DFT (r2SCAN) predicts that NiMn2F6 (P42/mnm) has a density of 4.24 g/cm3 and a cohesive energy of 4.50 eV per atom.
r²SCAN+rVV10 gives the rubidium lithium vanadium iodide Rb2LiVI6 (C2/m, monoclinic) (remark: the magnetic order is undecided) a largest atom-resolved magnetic moment of 1.95 μB, a volume magnetization μ_0M of 0.00 T and an energy gain of the FM state over the most stable alternative spin configuration of 0.0 meV per magnetic atom.
hybrid DFT (HSE06) gives NiSe6Br2 (P-1) a theoretical band-gap energy of 1.78 eV.
DFT-PBE gives the potassium manganese sulfide K2Mn3S4 (C222, orthorhombic) a largest atom-resolved magnetic moment of 3.70 μB and a volume magnetization μ_0M of 0.29 T.